DFT results

Ag2TeCl6 (space group R-3) was studied in r2SCAN+D3(BJ), where its atomic volume equals 25.2 Å³/atom. Within r2SCAN+D3(BJ), CaAgBi (space group F4̄3m) is found to have an atomic volume of 27.2 Å³/atom. Within PET-OMAD-S (machine-learned potential), RuW₃O₈ (space group Immm) is found to have an atomic volume of 10.9 Å³/atom. Within LAK, Nb₂MoAu₂ (space group I4/mmm) is found to have an atomic volume of 18.1 Å³/atom.